{"formula": "Si dangling bond (backed by two C and one N) with added NH2 near the interface of nitrided SiO2 on 4H-SiC(11-20)", "case": "0.7 Å into the 4H-SiC from interface 2", "xc": "HISS", "remark": "one site in one model; shallow levels aren't counted; a lower structure may be missing; its depth differs with its charge", "stable charge across the gap of 4H-SiC [e]": 0.00}